With LAK on r²SCAN geometries, we obtain for an O atom (bonded to 1 In and 2 Ga; 2.49 Å from the defect) at interstitial H (charge -1; as H on metal; nearest metals Zn at 1.6 Å, In at 2.1 Å, Zn at 2.1 Å, Ga at 3.0 Å and In at 3.2 Å) in low-density a-InGaZnO4 (ρ = 4.75 g/cm³) (remark: such values missed their lab check; a learned potential made the glass; usually not the lowest form at this charge) an oxygen-17 quadrupolar coupling C_Q of 4.47 MHz.